DFT results

In2CS (11-20) (space group R3m, #160), 9.6 Å thick by DFT-PBE -> valence band maximum below the vacuum level 4.72 eV
GaAl2As2P (space group Cm, #8) by DFT-PBE -> calculated band gap 1.48 eV